We ran B2GP-PLYP-D3(BJ)//ωB97X-D3(BJ) on the gas-phase dissociative electron attachment e⁻ + SnCl3(NMe2) → SnCl3 + NMe2⁻ (remark: not checked against measurements) and found that its thermochemical threshold energy at 0 K is 2.07 eV.
When the gas-phase dissociative electron attachment e⁻ + PhCN → C7H4N⁻ (SMILES N#Cc1[c]cccc1) + H (parent molecule: benzonitrile) is calculated with B2GP-PLYP-D3(BJ)//ωB97X-D3(BJ) (remark: not checked against measurements), the thermochemical threshold energy at 0 K is 2.93 eV.
We ran r2SCAN-D4//ωB97X-D3(BJ) on the electron-induced heterolytic cleavage GaH2Br → GaHBr⁺ + H⁻ in the gas phase (remark: not checked against measurements) and found that its thermochemical threshold energy at 0 K is 10.01 eV.
We ran r2SCAN-D4//ωB97X-D3(BJ) on the gas-phase dissociative electron attachment e⁻ + BH2(NH2) → BH2 + NH2⁻ (remark: not checked against measurements) and found that its thermochemical threshold energy at 0 K is 5.25 eV.
When the gas-phase dissociative electron attachment e⁻ + SnMeBr3 → SnBr3 + CH3⁻ is calculated with B2GP-PLYP-D3(BJ)//ωB97X-D3(BJ) (remark: not checked against measurements), the thermochemical threshold energy at 0 K is 2.76 eV.
We ran PBE0-D3(BJ)//ωB97X-D3(BJ) on the gas-phase dissociative electron attachment e⁻ + SnMe3(iPr) → SnMe3 + iPr⁻ (remark: not checked against measurements) and found that its thermochemical threshold energy at 0 K is 2.91 eV.
When the gas-phase dissociative electron attachment e⁻ + Ge(OH)(OiPr) → Ge(OH) + OiPr⁻ is calculated with CCSD(T)//ωB97X-D3(BJ) (remark: not checked against measurements), the thermochemical threshold energy at 0 K is 2.34 eV.
We ran ωB97M-V//ωB97X-D3(BJ) on the gas-phase ion-pair formation e⁻ + GeHF3 → GeHF2⁺ + F⁻ + e⁻ (remark: not checked against measurements) and found that its thermochemical threshold energy at 0 K is 11.03 eV.
We ran r2SCAN-D4//ωB97X-D3(BJ) on the gas-phase dissociative electron attachment e⁻ + GeEtCl → GeCl⁻ + C2H5 (remark: not checked against measurements) and found that its thermochemical threshold energy at 0 K is 0.93 eV.
When the gas-phase ion-pair formation e⁻ + ZnH(OH) → Zn(OH)⁺ + H⁻ + e⁻ is calculated with PBE0-D3(BJ)//ωB97X-D3(BJ) (remark: not checked against measurements), the thermochemical threshold energy at 0 K is 11.46 eV.
We ran PBE0-D3(BJ)//ωB97X-D3(BJ) on the gas-phase dissociative electron attachment e⁻ + AcOnBu → CH3CH2CH2CH2O⁻ + CH3CO (parent molecule: butyl acetate) (remark: not checked against measurements) and found that its thermochemical threshold energy at 0 K is 2.53 eV.
When the gas-phase dissociative electron attachment e⁻ + Fe(OH)(Me-amd) → Fe(Me-amd)⁻ + OH (Me-amd: N,N'-dimethylacetamidinato) is calculated with PBE0-D3(BJ)//ωB97X-D3(BJ) (remark: not checked against measurements), the thermochemical threshold energy at 0 K is 4.25 eV.
We ran B2GP-PLYP-D3(BJ)//ωB97X-D3(BJ) on the AsOBr2 + Br⁻ channel of DEA to gaseous AsOBr3 (remark: not checked against measurements) and found that its thermochemical threshold energy at 0 K is -0.91 eV.
When the reaction GeF2(NH2)2(g) + e⁻ → GeF2(NH2)(g) + NH2⁻(g) is calculated with CCSD(T)//ωB97X-D3(BJ) (remark: not checked against measurements), the thermochemical threshold energy at 0 K is 3.21 eV.
When the gas-phase ion-pair formation e⁻ + GaH2(NMe2) → GaH(NMe2)⁺ + H⁻ + e⁻ is calculated with r2SCAN-D4//ωB97X-D3(BJ) (remark: not checked against measurements), the thermochemical threshold energy at 0 K is 9.37 eV.
When the reaction TaF5(C2H4)(g) + e⁻ → TaF5(g) + C2H4⁺(g) + 2e⁻ is calculated with r2SCAN-D4//ωB97X-D3(BJ) (remark: not checked against measurements), the thermochemical threshold energy at 0 K is 10.60 eV.
We ran r2SCAN-D4//ωB97X-D3(BJ) on the gas-phase dissociative electron attachment e⁻ + SiCl3(dmae) → SiCl2(dmae)⁻ (as loosely held pieces) + Cl (dmae: 2-dimethylaminoethoxo) (remark: not checked against measurements) and found that its thermochemical threshold energy at 0 K is 2.46 eV.
We ran PBE0-D3(BJ)//ωB97X-D3(BJ) on the gas-phase dissociative ionization e⁻ + Zr(MeCp)Me → ZrMe⁺ + MeCp + 2 e⁻ (remark: not checked against measurements) and found that its thermochemical threshold energy at 0 K is 10.64 eV.
When the gas-phase dissociative ionization e⁻ + Zn(NHMe) → Zn + NHMe⁺ (rearranged) + 2 e⁻ is calculated with PBE0-D3(BJ)//ωB97X-D3(BJ) (remark: not checked against measurements), the thermochemical threshold energy at 0 K is 6.75 eV.
When the gas-phase dissociative electron attachment e⁻ + Ta(O)H(OiPr)2 → TaO(OiPr)2⁻ + H is calculated with ωB97M-V//ωB97X-D3(BJ) (remark: not checked against measurements), the thermochemical threshold energy at 0 K is 2.48 eV.
We ran r2SCAN-D4//ωB97X-D3(BJ) on the gas-phase ion-pair formation e⁻ + Hdmae → CH2NMe2⁺ + CH2OH⁻ + e⁻ (parent molecule: 2-dimethylaminoethanol) (remark: not checked against measurements) and found that its thermochemical threshold energy at 0 K is 9.12 eV.
When the electron-induced loss of a singly charged hydrogen cation from gas-phase TiH2F leaving neutral TiHF and 2 free electrons is calculated with PBE0-D3(BJ)//ωB97X-D3(BJ) (remark: not checked against measurements), the thermochemical threshold energy at 0 K is 16.18 eV.
When the HfCl(OH)⁻ + Cl dissociation channel of electron attachment to an isolated HfCl2(OH) molecule is calculated with PBE0-D3(BJ)//ωB97X-D3(BJ) (remark: not checked against measurements), the thermochemical threshold energy at 0 K is 4.46 eV.
When the gas-phase dissociative electron attachment e⁻ + SeMe(SiH3) → Se(SiH3) + CH3⁻ is calculated with CCSD(T)//ωB97X-D3(BJ) (remark: not checked against measurements), the thermochemical threshold energy at 0 K is 2.58 eV.